Q: What does r²SCAN + T-matrix and Boltzmann transport give for Fe on In's site in ZnInGaO4 (R3m) (ordered model, charge +2, 3 unpaired electrons, no free-carrier scattering, 1e20 defects/cm³, 300 K, relaxation-time approximation) (remark: this method missed its lab check on dopants that give free carriers; the defect's scattering is probably a little low; leaves out scattering by the defect's spin or reorientation; the change in the bonds probably reaches beyond the atoms calculated; the real, disordered material conducts heat much less well)?
A: The phonon MFP at 50% thermal conductivity accumulation is 230 nm.